First-principles data

Task: estimate the r2SCAN result for LaRuB4 (space group Pbam).
Answer: Re(ε) at 633 nm 14 and imaginary permittivity ε″ at 633 nm 15

Task: estimate the r2SCAN result for Y5Pd4Zn (space group P4/mmm).
Answer: ε″ (interband, 0.5 eV) 56, ε″ (interband, 0.75 eV) 22, ε″ (interband, 1 eV) 14, ε″ (interband, 1.25 eV) 14, ε″ (interband, 1.5 eV) 14 and ε″ (interband, 2 eV) 8.5

Q: What does r2SCAN+rVV10 give for TaNb2Se4S2 (space group Cm)?
A: The D(EF) with spin-orbit interaction is 0.44 per eV per atom.

Task: estimate the r2SCAN+rVV10 result for Rb2EuMgBi2 (space group P-4m2).
Answer: density-of-states mass of conduction electrons 0.46 mₑ, 300 K effective density of conduction-band states NC 7.8e+18 cm⁻³, energy distance to the next-lowest conduction band with the same spin orientation 0.75 eV and separation of the two highest valence bands in the VBM spin channel 0.00 eV

Q: What does r2SCAN give for A15 Ti3Pt?
A: The wavelength at the reflectance minimum is 400 nm and the reflectance at the dip is 41 %.

Q: What does r2SCAN give for Cu2Au6Al (space group P42/mnm)?
A: The mean net atomic charge of Cu from Bader analysis is 0.40 e, the mean net atomic charge of Au from Bader analysis is -0.48 e and the mean net atomic charge of Al from Bader analysis is 2.08 e.

Q: What does r2SCAN give for RbHg2F8 (space group P-1)?
A: The zz component of the Rb electric-field-gradient tensor in its principal axis system is -4.95 ×10²¹ V/m², the EFG asymmetry (Rb) is 0.42, the Rb quadrupolar coupling constant CQ (absolute value) is 16.0 MHz and the position of the highest-frequency peak in the rubidium NQR spectrum is 8.22 MHz.

Q: What does r2SCAN give for LiCo6P4 (space group P-6m2)?
A: The plasma frequency is 1.89 eV, the square root of the mean-square Fermi velocity is 2.07 ×10⁵ m/s, the resistivity–mean free path product (ρλ) is 31.1 ×10⁻¹⁶ Ω m², the ħω_p,min is 1.74 eV, the largest intraband plasma frequency is 2.15 eV and the ρ × λ (best axis) is 24.2 ×10⁻¹⁶ Ω m².

Task: estimate the r2SCAN result for ordered LiI0.25Cl0.75 (space group Pmn21).
Answer: E_form -1.89 eV atom⁻¹

Q: What does r2SCAN+rVV10 give for Ba6Pt2AsI3 (space group C2/m)?
A: The total spin moment (SOC included) is 0.51 μB per formula unit.

Q: What does r2SCAN+rVV10 give for potassium acid carbonate (space group P21/c)?
A: The first-neighbor distance r(H–O) is 1.02 Å, the first-neighbor distance r(C–O) is 1.25 Å and the first-neighbor distance r(K–O) is 2.67 Å.

Task: estimate the r2SCAN+rVV10 shifted to the HSE06 gap result for FrCuCl4 (space group C2/c).
Answer: refractive index at 589 nm at 12° to the c axis 2.22, n (E ∥ b, λ = 589 nm) 2.55 and refractive index n at 28° from [100] (λ = 589 nm) 4.34

Q: What does r2SCAN+rVV10 give for BaPdSb (space group P-6m2)?
A: The Ba 5d projected DOS at the Fermi level (states/eV per Ba atom) is 0.32, the Pd 4d projected DOS at the Fermi level (states/eV per Pd atom) is 0.43, the Sb 5s projected DOS at the Fermi level (states/eV per Sb atom) is 0.021 and the Sb 5p projected DOS at the Fermi level (states/eV per Sb atom) is 0.80.

Q: What does r2SCAN give for Sc4Au2In5 (space group P2/m)?
A: The ε″ (interband, 0.5 eV) is 83, the ε″ (interband, 0.75 eV) is 53, the ε″ (interband, 1 eV) is 38, the ε″ (interband, 1.25 eV) is 27, the ε″ (interband, 1.5 eV) is 21 and the ε″ (interband, 2 eV) is 17.

Q: What does r2SCAN give for Mg2ZrPd (space group F-43m)?
A: The mean net atomic charge of Mg from Bader analysis is 1.37 e, the mean net atomic charge of Zr from Bader analysis is 0.88 e and the mean net atomic charge of Pd from Bader analysis is -3.63 e.

Q: What does r2SCAN+rVV10 give for C12H19NO7 (space group P21)?
A: The effective hole mass 4° away from the [10−1] direction is 4.0 mₑ and the effective hole mass 11° away from the [101] direction is 25 mₑ.

Task: estimate the r2SCAN result for CaPdZnGa2 (space group I-4m2).
Answer: first-neighbor distance r(Pd–Ga) 2.52 Å, first-neighbor distance r(Zn–Ga) 2.52 Å and first-neighbor distance r(Ca–Ga) 3.25 Å

Task: estimate the r2SCAN shifted to the HSE06 gap result for Sr5V3O13 (space group P63/m).
Answer: ordinary refractive index at 589 nm 1.88 and n (E ∥ c, λ = 589 nm) 1.86

Task: estimate the r2SCAN+rVV10 result for CsLa2CuSe3S (space group Cmcm).
Answer: zz component of the S electric-field-gradient tensor in its principal axis system 7.27 ×10²¹ V/m², EFG asymmetry (S) 0.35, S quadrupolar coupling constant CQ (absolute value) 12.2 MHz and position of the highest-frequency peak in the sulfur NQR spectrum 6.22 MHz

Task: estimate the r2SCAN + SOC result for TlSb3S5 (space group P21/c).
Answer: energy separation of the spin-split valence bands 0.00 meV, valence-band linear Rashba/Dresselhaus spin-splitting coefficient 0.00 eV Å, magnitude of the conduction-band spin splitting 0.00 meV and spin-splitting parameter α of the conduction band 0.00 eV Å

Task: estimate the r2SCAN result for Mg2ZnGa (space group Amm2).
Answer: Re(ε) at 633 nm -22 and imaginary permittivity ε″ at 633 nm 40

Q: What does r2SCAN give for Ni2InSn (space group Pmmn)?
A: The spectral width of the hyperbolic regime is 0.00 eV and the interband ε2 averaged over 800–2500 nm is 23.

Task: estimate the r2SCAN result for RhGaGe (space group Ima2).
Answer: zz component of the Ge electric-field-gradient tensor in its principal axis system -5.30 ×10²¹ V/m², EFG asymmetry (Ge) 0.87, Ge quadrupolar coupling constant CQ (absolute value) 25.1 MHz and position of the highest-frequency peak in the germanium NQR spectrum 3.92 MHz

Q: What does r2SCAN give for Sr2Au7In2 (space group C2/m)?
A: The theoretical VBM–CBM gap is 0.00 eV.

Task: estimate the r2SCAN result for Y2PtCu (space group Pmn21).
Answer: ε″ (interband, 0.5 eV) 71, ε″ (interband, 0.75 eV) 55, ε″ (interband, 1 eV) 38, ε″ (interband, 1.25 eV) 28, ε″ (interband, 1.5 eV) 22 and ε″ (interband, 2 eV) 11

Task: estimate the r2SCAN result for Ba2ScF8 (space group C2/m).
Answer: Ba 5p electron count per atom (filled states) 5.9, DOS-weighted average of E − E_VBM over occupied Ba 5p states -8.34 eV, Sc 3d electron count per atom (filled states) 1.0, DOS-weighted average of E − E_VBM over occupied Sc 3d states -2.33 eV, F 2p electron count per atom (filled states) 5.6 and DOS-weighted average of E − E_VBM over occupied F 2p states -1.44 eV

Task: estimate the r2SCAN result for Sr2Pt3AgGe4 (space group P-4m2).
Answer: ε″ (interband, 3 eV) 6.2 and ε″ (interband, 5 eV) 6.7

Task: estimate the r2SCAN+rVV10 result for ZrPoO (space group P4/nmm).
Answer: zz component of the O electric-field-gradient tensor in its principal axis system 2.08 ×10²¹ V/m², EFG asymmetry (O) 0.00, O quadrupolar coupling constant CQ (absolute value) 1.29 MHz and position of the highest-frequency peak in the oxygen NQR spectrum 0.386 MHz

Task: estimate the r2SCAN result for LiPdPtGa (space group I-4m2).
Answer: Ga 4p electron count per atom (filled states) 2.3 and centre of gravity of the occupied Ga 4p states with respect to the Fermi energy -3.96 eV

Task: estimate the r2SCAN result for Mg14CuZn (space group P-6m2).
Answer: plasma frequency 5.89 eV, square root of the mean-square Fermi velocity 9.14 ×10⁵ m/s, resistivity–mean free path product (ρλ) 13.8 ×10⁻¹⁶ Ω m², ħω_p,min 5.74 eV, largest intraband plasma frequency 6.18 eV and ρ × λ (best axis) 13.0 ×10⁻¹⁶ Ω m²

Task: estimate the r2SCAN result for NiAsSe (space group P213).
Answer: ε″ (interband, 0.5 eV) 70, ε″ (interband, 0.75 eV) 22, ε″ (interband, 1 eV) 16, ε″ (interband, 1.25 eV) 23, ε″ (interband, 1.5 eV) 18 and ε″ (interband, 2 eV) 18

Q: What does r2SCAN give for Ca8Y (space group I4/mmm) (remark: metallic, and in good metals electrons carry most of the heat)?
A: The Pugh's ratio B/G is 2.22, the longitudinal speed of sound is 4.19 km/s, the transverse elastic wave velocity vt is 2.22 km/s, the average speed of sound is 2.48 km/s, the Debye temperature θD is 213 K and the theoretical minimum κL is 0.40 W/m-K.